| crystal | symmetry | functional | remark | result |
|---|---|---|---|---|
| K3ErSb2O6 | P-3m1, No. 164 | HSE06 | 4f levels left out | calculated min. direct gap 4.28 eV; calculated band gap including spin-orbit coupling 3.78 eV; calculated spin-orbit-corrected direct band-gap energy 4.20 eV |
| TlAgNpSe3 | Cmcm, No. 63 | HSE06 | - | calculated min. direct gap 1.71 eV |